Calculated properties

With r2SCAN + T-matrix and Boltzmann transport, we obtain for a Mg substitutional on In in bixbyite In₂O₃ (C2-symmetric In site, charge -1, no free-carrier scattering, 1e20 defects/cm³) (remark: this method missed its lab check on dopants that give free carriers; the defect's scattering is probably a little low) an avg. phonon-defect scattering rate (ΔIFC only, f = 0.5 THz) of 0.0034 ns⁻¹, an avg. phonon-defect scattering rate (ΔIFC only, f = 1 THz) of 0.059 ns⁻¹, an avg. phonon-defect scattering rate (ΔIFC only, f = 1.5 THz) of 0.35 ns⁻¹, an avg. phonon-defect scattering rate (ΔIFC only, f = 2 THz) of 1.3 ns⁻¹, an avg. phonon-defect scattering rate (ΔIFC only, f = 3 THz) of 11 ns⁻¹ and an avg. phonon-defect scattering rate (ΔIFC only, f = 4 THz) of 39 ns⁻¹.
Calculations on WF₆* + BH₂* → WF₅* + BH₂F* on W(110) with harmonic transition-state theory on optB88-vdW//rev-vdW-DF2 (remark: the same calculation in rev-vdW-DF2 missed its lab check on barriers; the path may rise further; only an estimate, as no saddle converged; further bonds break past the saddle) yield a 300 °C reverse rate constant per site at unit coverages, log10(k/s⁻¹) of -4.0.
With r2SCAN+rVV10//rev-vdW-DF2, we obtain for CH3C(CH2)OH adsorbed on Si-terminated MnP-type RhSi(011) (axes b < a < c) (remark: the same calculation in rev-vdW-DF2 missed its lab check) an E_ad (negative = bound) of -1.28 eV and a formation energy referenced to gas-phase CH₄, H₂O and H₂ of 2.45 eV.
With DFT-PBEsol, we obtain for the band of the antisymmetric C-H stretch of CH3 bonded to O (2 modes per cell) at the reacting site before the step OMe* + H* → MeOH (earlier: MeOH dissociates at a bond to H) on bare Ru(0001) (1.0 nm² cell) an average length of the bonds undergoing the stretching vibration of 1.103 Å.
With r2SCAN+rVV10, we obtain for w-AlN:Cr with Cr at 16.7% of cation sites (stress-free, one quasi-random Al40Cr8N48 cell) (remark: not checked against measurements) an a lattice parameter of 3.141 Å and a lattice constant c of 4.942 Å.
With r2SCAN-D4//ωB97X-D3(BJ), we obtain for gaseous SiH2(NHtBu) (name: (tert-butylamido)dihydridosilicon) (remark: not checked against measurements) a vertical ionization potential of 7.10 eV, an adiabatic ionization energy of 6.33 eV, an electron affinity at the fixed neutral geometry of 0.20 eV, an adiabatic electron affinity of 0.95 eV and an anion VDE of 1.67 eV.
With DFT-PBEsol, we obtain for polar orthorhombic ZrO₂ (space group Pca2₁) (clamped to the polar phase's (001) plane at -1% biaxial strain, in its own lowest orientation) (remark: not checked against measurements) an energy relative to the polar orthorhombic Pca2_1 film of 0.0 meV per formula unit.
Calculations on the reaction [C6H6N]* + SiH2I2 → I* + [C6H6N]SiH2I at a full inhibitor layer of aniline (bound by aniline → C6H6N* + ½ H2; 5.4 per nm²), less one molecule per cell, on clean Cu(111) surface (1.48 nm² cell) with r2SCAN+rVV10 (remark: not checked against measurements; the top may be a constrained point on the way into the layer) yield a transition-state energy referenced to the reactants at infinite separation of 0.42 eV.
With PBEsol + Landauer transport, we obtain for interstitial N at the Σ7 (321)[-111] symmetric tilt grain boundary in CsCl-type NiAl (1.09 solute atoms per nm²) (remark: the same calculation in r2SCAN missed its lab check on pure metals' clean boundaries; may not be converged) a solute-induced increase in specific grain boundary resistance of 0.14 fΩ m², an area-normalized resistance of 0.850 fΩ m², an average probability of electron reflection of 47.1 % and a Landauer–Büttiker conductance per unit area of 0.5542 ×10¹⁵ S/m².
Calculations on I atom transfer from adsorbed MoOI to the Si-terminated Mo₃Si(110) surface, leaving MoO* with rev-vdW-DF2 (remark: this method missed its lab check) yield a reaction barrier measured from the adsorbed reactant of 0.59 eV.
With LAK on r2SCAN geometries, we obtain for an In atom (bonded to 5 O; 3.52 Å from the defect) at an O vacancy (charge +2; the missing O was bonded to 1 In, 1 Ga and 1 Zn; nearest metals In at 2.2 Å, Zn at 2.7 Å, Ga at 2.8 Å, Zn at 3.0 Å and Zn at 3.2 Å) in amorphous InGaZnO₄ with a low mass density of 5.24 g cm⁻³ (remark: such values missed their lab check, which had only other elements; a learned potential made the glass; the sign means little, as η is near 1) a C_Q (e²qQ/h) of ¹¹⁵In of 147 MHz.
Calculations on solid Hf(C5H5)3 (molecular crystal, space group P63/m, 2 formula units per primitive cell) with PBE0-D4//rev-vdW-DF2 (remark: the same calculation in rev-vdW-DF2 missed its lab check on differences between like compounds) yield a magnitude of the static lattice energy (vibrations neglected) of 105.1 kJ/mol, a sublimation enthalpy at 298 K, estimated as the static lattice energy magnitude minus 2RT of 100.2 kJ/mol and a D4 dispersion contribution to the static sublimation energy of 105.5 kJ/mol.
Calculations on DMAC (AlMe2Cl) on bare Co(0001) (coverage 1.19 per nm², reacted: split into AlCH3 (on Co), CH3 (on Co) and Cl (on Co), 1 Al-C and 1 Al-Cl bonds opened) with rev-vdW-DF2 (remark: the same calculation in r2SCAN+rVV10 missed its lab check; counts from the monomer, though the vapour can be largely dimers; other products may be lower) yield a reactive chemisorption energy, gas-phase reference (negative = exothermic) of -2.03 eV.
Calculations on the reaction Mo(acac)2* + O* → Mo(CH3C(O)CHC(CH2)O)(acac)* + OH* on Mo(321) (acac: acetylacetonate) with r2SCAN+rVV10//rev-vdW-DF2 (remark: the same calculation in rev-vdW-DF2 missed its lab check) yield an energy barrier measured from the isolated adsorbed reactants of 1.04 eV.
With TASK, we obtain for ScGe (Cmcm) (remark: not checked against measurements) a Fermi surface area (both spin channels included) of 19.0 Å⁻², an average Fermi velocity of 5.53 ×10⁵ m/s and an electronic density of states at the Fermi energy, N(E_F) of 0.444 states/(eV atom).
With rev-vdW-DF2, we obtain for SiCl₄ adsorbed on the Si-terminated (10-11) surface of hexagonal MoSi₂ an adsorption zero-point energy difference, adsorbed minus free state of 0.02 eV, a net atoms-in-molecules (AIM) charge of the adsorbate of -0.04 e, a work-function difference between the surface with and without the adsorbate, one adsorbate per 1.07 nm² of -0.13 eV and a highest harmonic vibrational frequency of the adsorbate of 595 cm⁻¹.